r2SCAN molecular dynamics gives one impact of a neutral 5 eV F atom on m-HfO2(-111) fluorinated to 18.3 F atoms/nm² (normal incidence, aimed 0.1 Å from the highest Hf atom, on a line passing 0.54 Å from an F 1.8 Å above the top and 0.10 Å from an Hf at the top, slab at 0 K, depths below the host's highest atom, negative above it) (remark: the total energy wasn't well conserved; one trajectory, not a mean) a slab kinetic energy at 1.3 fs of 0.00 eV, a slab kinetic energy at 10.1 fs of 0.00 eV, a slab kinetic energy at 19 fs of 0.05 eV, a slab kinetic energy at 23.7 fs of 0.70 eV, a slab kinetic energy at 35.1 fs of 3.15 eV and a slab kinetic energy at 54.6 fs of 1.28 eV.